Simulation summary

[r²SCAN+rVV10] USe2Cl [Cmcm]: formation enthalpy = -1.47 eV per atom
[DFT (r2SCAN)] uranophane (CaU2Si2O10(OH)2·5H2O) [P2_1]: n(Si 3p) per atom summed over filled states = 0.9, occupied Si 3p band center relative to the valence band maximum = -4.01 eV, n(O 2p) per atom summed over filled states = 4.9, occupied O 2p band center relative to the valence band maximum = -2.79 eV
[DFT (r2SCAN)] hcp Ag [P63/mmc]: small-sphere absorption in water over the 400–700 nm range = 54 μm²/μm³, small-sphere absorption in water over the 700–1350 nm range = 0.65 μm²/μm³
[r²SCAN + spin-orbit coupling] Cd2MgSe3 [Imm2]: valence-band spin-orbit splitting Δ_SO = 0.36 eV, spin splitting ΔE_VB = 0.00 meV, valence-band spin-splitting coefficient α = 0.06 eV Å, spin-orbit-induced spin splitting in the conduction band = 0.00 meV
[r²SCAN+rVV10 shifted to the HSE06 gap] KAsSeS [Cc]: calculated offset of the absorption onset above the band gap = 0.01 eV, photon energy at which the direct absorption coefficient reaches 10 μm⁻¹ = 2.67 eV, direct absorption coefficient at 589 nm = 0.00 per μm, theoretical maximum power conversion efficiency of a 0.5 μm thick solar cell from direct absorption = 16.1 %
[r²SCAN+rVV10 shifted to the HSE06 gap] BaSrMgAs2 [Cmc21]: n_a(589 nm) = 3.47, real part of the refractive index for E ∥ b at 589 nm = 3.38, refractive index along the c axis at 589 nm = 3.63
[hybrid DFT (HSE06)] MoPa2O6 [I4/mmm]: calculated minimum vertical gap between the valence and conduction bands = 0.74 eV, calculated band gap including spin-orbit coupling = 0.60 eV, calculated direct gap E_g,dir with spin-orbit coupling included = 0.76 eV
[DFT (r2SCAN)] Al2Co7Y3 [R-3m]: ω_p = 1.81 eV, Fermi-surface rms average of v_F = 1.74 ×10⁵ m/s, ρλ = 29.2 ×10⁻¹⁶ Ω m², smallest principal plasma frequency = 1.73 eV, maximum plasma energy ħω_p = 1.98 eV, ρλ product along the best axis = 28.8 ×10⁻¹⁶ Ω m²
[r²SCAN+rVV10] SiBiP [P3m1]: reflectance dip wavelength = 630 nm, reflectance at the dip minimum = 26 %
[r²SCAN+U] SrCeO2I [Cmcm]: hole effective mass along [010] = 23 m0, m*_h,∥c = 25 m0, effective mass of holes in the a direction = 45 m0
[DFT (r2SCAN)] SnZn3Au4Ba2 [P-4m2]: average Bader charge of Ba = 1.33 e, average Bader charge of Au = -0.96 e, average Bader charge of Zn = 0.30 e, average Bader charge of Sn = 0.26 e
[DFT (r2SCAN)] Y2Ag6Al [P-3m1]: interband imaginary permittivity ε″ at 3 eV = 4.2, interband imaginary permittivity ε″ at 5 eV = 7.1
[r²SCAN + spin-orbit coupling] MnGa2MoO8 [Cmmm]: MAE density = 0.066 MJ/m³, magnetic anisotropy energy (MAE) = 0.050 meV per magnetic atom
[DFT (r2SCAN)] InPd5 [Cmmm]: elastic constant C11 = 209 GPa, elastic constant C12 = 154 GPa, elastic constant C13 = 143 GPa, elastic constant C22 = 201 GPa, elastic constant C23 = 159 GPa, elastic constant C33 = 200 GPa
[DFT (r2SCAN)] Ga3Zn13 [Amm2]: colour parameter L* = 80, redness (a*) = 0.00, b* = -4, chroma in the CIE L*a*b* colour space = 4
[DFT (r2SCAN)] AgPdTe [P4/nmm]: interband imaginary permittivity ε″ at 3 eV = 13, interband imaginary permittivity ε″ at 5 eV = 8.2
[DFT (r2SCAN)] Cr5GaS8 [Cm]: volume magnetization μ_0M = 0.14 T
[DFT (r2SCAN)] La2Rh4AsP3 [P-4m2]: Bader volume averaged over La sites = 19.8 Å³, Bader volume averaged over Rh sites = 17.2 Å³, Bader volume averaged over As sites = 15.9 Å³, Bader volume averaged over P sites = 16.5 Å³
[DFT (r2SCAN)] AuCaBa2 [P4mm]: minimum calcium–gold bond distance d_min = 3.15 angstrom, minimum barium–gold bond distance d_min = 3.46 angstrom, Ba–Ba nearest-neighbor distance = 3.92 angstrom
[DFT (r2SCAN)] BiAlCo2Nb2 [I-42d]: E_hull = 144 meV/atom, cohesive energy of the solid = 4.88 eV per atom, ρ = 8.75 g/cm3, formation energy per atom including spin-orbit coupling = -0.158 eV per atom
[r²SCAN+U] ScMnO3 [P2_1/c]: m_e*[010] = 1.1 m0, effective electron mass at 4° to the a direction = 2.1 m0, electron effective mass at 4° from c* = 9.7 m0
[DFT (r2SCAN)] lithium peroxide [Cmce]: O–O nearest-neighbor distance = 1.50 angstrom, minimum lithium–oxygen bond distance d_min = 1.96 angstrom
[r²SCAN+rVV10] Sr3GeSe4 [Pmm2]: electron effective mass along the c axis = 0.34 m0, electron effective mass m_e* along the a direction = 0.49 m0, m_e*[010] = 11 m0
[DFT (r2SCAN)] Co6La5 [Cmmm]: Co–Co nearest-neighbor distance = 2.25 angstrom, minimum lanthanum–cobalt bond distance d_min = 3.02 angstrom